Simulation summary

Crystal & Symmetry & System & Theory & Result \\
\hline
Li3AuBr4 & I4/mmm & - & DFT (PBE) & frequency of the lowest Γ-point optical mode (negative values denote imaginary frequencies) 27.99 cm^-1 \\
Ba2HfO4 & I4/mmm & -1% [001] uniaxial strain & PET-OMat-S (machine-learned potential) & frequency of the lowest Γ-point optical mode (negative values denote imaginary frequencies) 84.87 cm^-1 \\
Y3AlN4 & P-43m & - & DFT (PBEsol) & frequency of the lowest Γ-point optical mode (negative values denote imaginary frequencies) 147.0 cm^-1; birefringence Δn (ne − no) 0.000 \\
InTe (indium monotelluride) & I4/mcm & ε_biax = +1% in the (001) plane & DFT (PBEsol) & frequency of the lowest Γ-point optical mode (negative values denote imaginary frequencies) -39.95 cm^-1 \\
Al4PAs2Sb & Pm & ε_biax = -1.5% in the (010) plane & PET-OMAD-S (machine-learned potential) & frequency of the lowest Γ-point optical mode (negative values denote imaginary frequencies) 51.92 cm^-1 \\
Ag2HgBi & F-43m & - & DFT (PBEsol) & frequency of the lowest Γ-point optical mode (negative values denote imaginary frequencies) 50.51 cm^-1 \\
SnSi3O8 & P2/m & +1.5% uniaxial strain along [001], other dimensions held & DFT (PBEsol) & frequency of the lowest Γ-point optical mode (negative values denote imaginary frequencies) 171.8 cm^-1; orientationally averaged electronic relative permittivity εr,∞ 3.820; directionally averaged long-wavelength refractive index 1.954 \\
NaBrF6 & R-3 & - & vdW-DF-C09 & frequency of the lowest Γ-point optical mode (negative values denote imaginary frequencies) 31.78 cm^-1 \\
Hf4NbTa5Si6 & P3 & - & PET-OMAD-S (machine-learned potential) & frequency of the lowest Γ-point optical mode (negative values denote imaginary frequencies) 57.59 cm^-1 \\
ordered Si0.5Ge0.5 & R-3m & - & DFT-LDA & frequency of the lowest Γ-point optical mode (negative values denote imaginary frequencies) 76.49 cm^-1 \\
TiW & Cmmm & ε_biax = +3% in the (010) plane & DFT (PBE) & frequency of the lowest Γ-point optical mode (negative values denote imaginary frequencies) 137.3 cm^-1 \\
Ta5Al2C3 & R-3m & - & PET-OMat-S (machine-learned potential) & frequency of the lowest Γ-point optical mode (negative values denote imaginary frequencies) 54.66 cm^-1 \\